Simulation summary

r2SCAN+rVV10 gives monoclinic C15H10CdO6 (P2/c) a calculated smallest valence-to-conduction band separation at the same k-point of 2.56 eV.